Compound	Space group	Method	Remark	Reciprocal of the direction-averaged inverse hole effective mass [m_0]
Sr2Ga2Al2TeS7	Cm	r²SCAN	doubtful	1.671
LiNa3I4	I-42m, no. 121	r2SCAN+rVV10	-	1.220